Computed values

tetragonal ordered InP₀.₆As₀.₄ (I-4m2) / MACE-MPA-0 (machine-learned potential) / elastic constant C44: 35.02 GPa / Poisson's ratio (Hill average): 0.321 / Vickers hardness (empirical estimate): 3.842 GPa / longitudinal speed of sound in a polycrystal: 4.450 km/s / transverse speed of sound in a polycrystal: 2.283 km/s / elastic Debye temperature: 251.4 K